Calculated properties

With r2SCAN+rVV10, we obtain for BaAg2SnSe4 (I222) a B_0 of 37 GPa.

Calculations on Ni9O8F2 (C2/m) with r2SCAN+U yield an E_f of -1.37 eV atom⁻¹.

Calculations on GdNbH8 (C2/c) with a test of r2SCAN's magnetic order (no splitting calculated) yield an average altermagnetic spin splitting (HSE06) of 0.000 eV.

Calculations on TmCrTeO6 (P-31c) with r2SCAN+U yield an E_f of -2.44 eV atom⁻¹.